Computed values

With TASK on r2SCAN+rVV10 geometries, we obtain for HfS2 (P-3m1) with Cl on 1.04% of the S sites (3.1×10²⁰ cm⁻³) (bulk layered crystal, periodic array of neutral dopants, at the undoped r2SCAN+rVV10 lattice, no spin-orbit coupling) (remark: the same calculation in HSE06 missed its lab check) an electron optical mass of 0.707 mₑ and an unscreened Drude plasma energy of 0.778 eV.
With ωB97X-D3(BJ), we obtain for the transition state of the gas-phase oxidative addition Rh(C2H4)(acac) + CH4 → RhH(C2H4)(acac)(CH3) (singlet path; acac: acetylacetonate) a distance between the C and H atoms of the bond being broken of 1.75 Å, a C-H Mayer bond order (breaking bond) of 0.20, a length of the developing rhodium–carbon bond of 2.05 Å, a Mayer bond order of the forming Rh-C bond of 0.90, a length of the developing rhodium–hydrogen bond of 1.50 Å and a Mayer bond order of the forming Rh-H bond of 0.80.
Calculations on an In atom (bonded to 5 O at 2.04 to 2.27 Å) in In-Ga-Zn oxide (amorphous, 2:3:1 metal atomic ratio) (quenched sample no. 6, free of defects) with HSE06 on r2SCAN geometries (remark: such values missed their lab check, which had only other elements; a learned potential made the glass) yield a quadrupole coupling constant C_Q of ¹¹⁵In of -313 MHz.
With HSE06 ΔSCF on r2SCAN+rVV10 geometries, we obtain for a surface Hf atom (bonded to 6 O, and to F of the adsorbate; 2.0 Å below the adsorbate-free surface's top heavy atom; one of 2 alike) beside intact adsorbed MoF6 on hydroxylated m-HfO2(-111) surface with terminal OH, bridging OH and H2O coverages of 2.3, 2.3 and 2.3 nm⁻² (adsorbate coverage of 0.76 per nm²) (remark: its lab check passed, but had no case like this; its calibration, in a metal, may not carry over; a bond of the surface opens; less sure for a transition metal in a compound) a binding energy Eb of the hafnium 4f7/2 level with respect to the vacuum level of the surface without adsorbates (calibrated to one measured line) of 21.13 eV.
Calculations on an O atom (bonded to 3 In and 1 Ga at 1.92 to 2.34 Å) in amorphous In-Ga oxide (In:Ga = 2:1) (defect-free, quenched sample 4) with HSE06 on r2SCAN geometries (remark: such values missed their lab check; a learned potential made the glass) yield a ¹⁷O quadrupole coupling C_Q (eQV_zz/h) of 3.42 MHz.
With r²SCAN, we obtain for an O atom (bonded to 3 In and 1 Zn; 3.50 Å from the defect) at an O vacancy with one H 4.1 Å away (charge -1; as H on metal; the missing O was bonded to 2 In and 2 Zn; the metals nearest to the vacant site are Zn at 1.6 Å, In at 1.8 Å, In at 2.5 Å, In at 3.1 Å and Zn at 3.3 Å) in amorphous oxide of In and Zn in the atomic ratio 1:1 (remark: such values missed their lab check; a learned potential made the glass; metals trap two of the electrons, and in HSE06 such forms are almost never as stable as charge +1) a ¹⁷O quadrupole coupling C_Q (eQV_zz/h) of -1.74 MHz and an asymmetry parameter η of the electric field gradient tensor of 0.76.
Calculations on an O vacancy near the interface of nitrided SiO2 on 4H-SiC(11-20) (layer: amorphous SiO2, distance from interface 1: 4.6 Å, bonded atoms: 2 Si) with HISS (remark: one site in one model; the same calculation in HSE06 missed its lab check) yield an effective U for charge state +1 of -2.41 eV.
With r2SCAN+rVV10, we obtain for the MoF6 adsorption complex on clean Ta(110) (intact molecule, surface coverage 0.81 nm^-2) (remark: partly dissociated, with a bond stretched by over 18%; at best metastable, as a reacted form is lower in r2SCAN+rVV10) a Bader charge on the adsorbate (net, positive for electron loss) of -1.69 e, a change in work function on adsorption (ΔΦ) of 0.57 eV and a magnitude of the net Hirshfeld spin moment on the adsorbate of 1.99 μ_B.